Computed values

ωB97M-V//r2SCAN+rVV10 predicts that the reaction O-Mo(NMe2)3* → O-Mo(NMe2)(NMeCH2)* + HNMe2 (hydrogen transfer between ligands; following O-H* + Mo(NMe2)4 → O-Mo(NMe2)3* + HNMe2; the grafted Mo is bonded to one O of the surface) on α-cristobalite SiO2(101) with single silanols (one OH per surface Si) at 4.9 per nm² (1.63 nm² cell) (remark: not checked against measurements; a spin crossing wasn't calculated) has a ΔE‡ of 1.49 eV, an E_a,rev (from adsorbed products) of 1.18 eV and a maximum uphill energy along the full pathway through desorption, from any state to any later one of 1.49 eV.

r2SCAN+rVV10 predicts that the etch step (*Si)2SiCl2 + HCl(g) → (*Si)SiCl3 + *SiH (HCl breaking the Si-Si back bond; once the site has reacted with 1 Cl2) on dimer-reconstructed Si(100)-(2×1) surface with each dimer atom capped by one Cl (1.18 nm² cell) (remark: this method missed its lab check on barriers; includes the strain of a crowded layer) has a ΔE‡ relative to the adsorbed state of 1.56 eV, a TS energy relative to separated reactants of 1.38 eV, a transition-state energy relative to the final state, E_TS − E_FS of 2.57 eV and an effective activation energy E_a,eff (largest uphill climb from any state to a later one) of 1.56 eV.